Calculated properties

1. pristine iridium (111) substrate, O atom (in CH2O; bonded to C, and to 2 Ir of the surface) of the adsorbed product of the step OMe* → H2C=O* + H* (earlier: OMe is adsorbed alone), areal coverage of 0.98 per square nanometer: r2SCAN+rVV10 (remark: the product may have lower forms) bond length O-C 1.42 Å, bond length O-Ir (to the surface) 2.16 Å, height above the adsorbate-free surface's top heavy atom 1.7 Å